DFT results

According to r²SCAN, wz-AlN with O impurities on 6.25% of anion lattice sites, compensated by vacancies on 2.08% of cation lattice sites ((0001) film at -3% biaxial strain, Al47N45O3 cell, single domain) (remark: not checked against measurements) has an elastic stiffness constant C11 of 445 GPa, an elastic stiffness constant C12 of 178 GPa, an elastic stiffness constant C13 of 107 GPa, an elastic stiffness constant C33 of 450 GPa and an elastic stiffness constant C44 of 105 GPa.

At the GGA-PBEsol level, Yb-substituted wurtzite AlN (33.3% cation-site substitution) (zero stress, single Al32Yb16N48 SQS, monodomain state) (remark: not checked against measurements) shows an elastic stiffness constant C11 of 262 GPa, an elastic stiffness constant C12 of 135 GPa, an elastic stiffness constant C13 of 125 GPa, an elastic stiffness constant C33 of 208 GPa and an elastic stiffness constant C44 of 81 GPa.

According to r2SCAN+rVV10, beryllium- and tin-codoped wurtzite GaN, with 8.33% and 8.33% of cation sites occupied, respectively (zero stress, single Ga40Be4Sn4N48 SQS, monodomain state) (remark: not checked against measurements) has an elastic stiffness constant C11 of 350 GPa, an elastic stiffness constant C12 of 130 GPa, an elastic stiffness constant C13 of 97 GPa, an elastic stiffness constant C33 of 380 GPa and an elastic stiffness constant C44 of 93 GPa.

According to GGA-PBEsol, cerium-doped HfO2 in the polar Pca2_1 phase, Ce on 6.25% of cation sites ((001) film with εxx = εyy = -2% in the film plane, one quasirandom Hf30Ce2O64 supercell, monodomain, index 1 for the long axis, index 3 for the polarization direction relative to fluorite) (remark: not checked against measurements) has an elastic stiffness constant C11 of 441 GPa, an elastic stiffness constant C22 of 400 GPa, an elastic stiffness constant C33 of 415 GPa, an elastic stiffness constant C23 of 153 GPa, an elastic stiffness constant C13 of 146 GPa and an elastic stiffness constant C12 of 197 GPa.

At the r2SCAN+rVV10 level, Al/Ta co-substituted Pca2₁ ZrO2 (Al on 3.12% of cation sites, Ta on 3.12% of cation sites) (0 GPa, Zr30AlTaO64 quasirandom supercell, single configuration, single domain, 1-axis on the long axis, 3-axis on the polarization vector as defined from cubic fluorite) (remark: not checked against measurements) shows an elastic stiffness constant C11 of 350 GPa, an elastic stiffness constant C22 of 381 GPa, an elastic stiffness constant C33 of 377 GPa, an elastic stiffness constant C23 of 125 GPa, an elastic stiffness constant C13 of 101 GPa and an elastic stiffness constant C12 of 133 GPa.

At the r2SCAN+rVV10 level, cerium-doped HfO2 in the polar Pca2_1 phase, Ce on 9.38% of cation sites (0 GPa, Hf29Ce3O64 quasirandom supercell, single configuration, single domain, 1-axis on the long axis, 3-axis on the polarization vector as defined from cubic fluorite) (remark: not checked against measurements) shows an elastic stiffness constant C11 of 385 GPa, an elastic stiffness constant C22 of 403 GPa, an elastic stiffness constant C33 of 393 GPa, an elastic stiffness constant C23 of 138 GPa, an elastic stiffness constant C13 of 122 GPa and an elastic stiffness constant C12 of 154 GPa.

At the r²SCAN level, cerium-doped Hf0.5Zr0.5O2 in the polar Pca2_1 phase, Ce on 6.25% of cation sites ((111) film with εxx = εyy = +1% in the film plane, one quasirandom Hf15Zr15Ce2O64 supercell, monodomain, index 1 for the long axis, index 3 for the polarization direction relative to fluorite) (remark: not checked against measurements) shows an elastic stiffness constant C11 of 318 GPa, an elastic stiffness constant C22 of 383 GPa, an elastic stiffness constant C33 of 379 GPa, an elastic stiffness constant C23 of 124 GPa, an elastic stiffness constant C13 of 91 GPa and an elastic stiffness constant C12 of 121 GPa.

At the LDA level, magnesium- and zirconium-codoped wurtzite GaN, with 16.7% and 16.7% of cation sites occupied, respectively (zero stress, single Ga32Mg8Zr8N48 SQS, monodomain state) (remark: not checked against measurements) shows an elastic stiffness constant C11 of 282 GPa, an elastic stiffness constant C12 of 135 GPa, an elastic stiffness constant C13 of 115 GPa, an elastic stiffness constant C33 of 241 GPa and an elastic stiffness constant C44 of 75 GPa.

According to r²SCAN, wurtzite ZnO with Mg on 66.7% of the cation sites ((0001) film at -3% biaxial strain, one quasi-random Mg32Zn16O48 cell, single domain) (remark: not checked against measurements) has an elastic stiffness constant C11 of 220 GPa, an elastic stiffness constant C12 of 126 GPa, an elastic stiffness constant C13 of 104 GPa, an elastic stiffness constant C33 of 240 GPa and an elastic stiffness constant C44 of 40 GPa.

At the r²SCAN level, the polar Pca2₁ phase of Hf0.5Zr0.5O2 with 18.8 cat.% La and compensating vacancies on 4.69% of O sites (0 GPa, Hf13Zr13La6O61 quasirandom supercell, single configuration, single domain, 1-axis on the long axis, 3-axis on the polarization vector as defined from cubic fluorite) (remark: not checked against measurements; the polar phase is strongly distorted) shows an elastic stiffness constant C11 of 294 GPa, an elastic stiffness constant C22 of 331 GPa, an elastic stiffness constant C33 of 326 GPa, an elastic stiffness constant C23 of 122 GPa, an elastic stiffness constant C13 of 104 GPa and an elastic stiffness constant C12 of 118 GPa.

At the GGA-PBEsol level, Ga-substituted wurtzite Al0.75Sc0.25N (16.7% cation-site substitution) ((0001)-oriented film at +3% biaxial strain, single Al28Sc12Ga8N48 special quasirandom structure, monodomain) (remark: not checked against measurements) shows an elastic stiffness constant C11 of 276 GPa, an elastic stiffness constant C12 of 119 GPa, an elastic stiffness constant C13 of 118 GPa, an elastic stiffness constant C33 of 170 GPa and an elastic stiffness constant C44 of 109 GPa.

At the HSE06 level, the polar Pca2₁ phase of Hf0.5Zr0.5O2 with 18.8 cat.% Lu and compensating vacancies on 4.69% of O sites (0 GPa, Hf13Zr13Lu6O61 quasirandom supercell, single configuration, single domain, 1-axis on the long axis, 3-axis on the polarization vector as defined from cubic fluorite) (remark: not checked against measurements; the polar phase is strongly distorted) shows an elastic stiffness constant C11 of 346 GPa, an elastic stiffness constant C22 of 390 GPa, an elastic stiffness constant C33 of 391 GPa, an elastic stiffness constant C23 of 131 GPa, an elastic stiffness constant C13 of 108 GPa and an elastic stiffness constant C12 of 129 GPa.

At the r2SCAN+rVV10 level, Hf-doped wurtzite Al0.75Sc0.25N with Hf on 6.25% of cation sites and charge-compensating vacancies on 2.08% of cation sites ((0001)-oriented film at -3% biaxial strain, single Al32Sc12Hf3N48 special quasirandom structure, monodomain) (remark: not checked against measurements) shows an elastic stiffness constant C11 of 329 GPa, an elastic stiffness constant C12 of 178 GPa, an elastic stiffness constant C13 of 134 GPa, an elastic stiffness constant C33 of 270 GPa and an elastic stiffness constant C44 of 84 GPa.

At the GGA-PBEsol level, silicon-doped HfO2 in the polar Pca2_1 phase, Si on 3.12% of cation sites (0 GPa, Hf31SiO64 quasirandom supercell, single configuration, single domain, 1-axis on the long axis, 3-axis on the polarization vector as defined from cubic fluorite) (remark: not checked against measurements) shows an elastic stiffness constant C11 of 344 GPa, an elastic stiffness constant C22 of 382 GPa, an elastic stiffness constant C33 of 385 GPa, an elastic stiffness constant C23 of 132 GPa, an elastic stiffness constant C13 of 106 GPa and an elastic stiffness constant C12 of 131 GPa.

At the r2SCAN+rVV10 level, the polar Pca2₁ phase of Hf0.5Zr0.5O2 with 6.25 cat.% Gd and compensating vacancies on 1.56% of O sites ((111) film with εxx = εyy = -2% in the film plane, one quasirandom Hf15Zr15Gd2O63 supercell, monodomain, index 1 for the long axis, index 3 for the polarization direction relative to fluorite) (remark: not checked against measurements) shows an elastic stiffness constant C11 of 411 GPa, an elastic stiffness constant C22 of 394 GPa, an elastic stiffness constant C33 of 381 GPa, an elastic stiffness constant C23 of 134 GPa, an elastic stiffness constant C13 of 139 GPa and an elastic stiffness constant C12 of 175 GPa.

At the r²SCAN level, polar orthorhombic (Pca21) ZrO2 with Sr on 6.25% of the cation sites and compensating vacancies on 3.12% of the O sites, with the dopants filling adjacent cation planes in turn, normal to the polar phase's c axis (stress-free, Zr30Sr2O62 cell, single domain, axis 1 the long one and 3 along the polarization as counted from fluorite) (remark: not checked against measurements) shows an elastic stiffness constant C11 of 330 GPa, an elastic stiffness constant C22 of 345 GPa, an elastic stiffness constant C33 of 362 GPa, an elastic stiffness constant C23 of 121 GPa, an elastic stiffness constant C13 of 107 GPa and an elastic stiffness constant C12 of 132 GPa.